{"compound": "Cd4S3Te", "space_group": "Cmmm, no. 65", "method": "DFT (PBEsol)", "wavenumber of the lowest-lying optical phonon at the Brillouin zone centre (negative if imaginary) [cm-1]": -60.38}
{"compound": "MgC2 (magnesium dicarbide)", "space_group": "P4_2/mnm, no. 136", "system": "(110) biaxial strain, ε = +0.8%", "method": "r2SCAN meta-GGA", "wavenumber of the lowest-lying optical phonon at the Brillouin zone centre (negative if imaginary) [cm-1]": -120.3, "relative permittivity ε_r (electronic contribution, averaged over directions)": 3.883, "n_∞ (orientational average)": 1.970}
{"compound": "In3AlSbP3", "space_group": "Pmm2", "method": "HSE06 hybrid DFT", "wavenumber of the lowest-lying optical phonon at the Brillouin zone centre (negative if imaginary) [cm-1]": 64.08}
{"compound": "Sc2AlHg", "space_group": "Fm-3m, no. 225", "system": "at the lattice parameters of Sc2AlIn", "method": "r2SCAN meta-GGA", "wavenumber of the lowest-lying optical phonon at the Brillouin zone centre (negative if imaginary) [cm-1]": 107.8}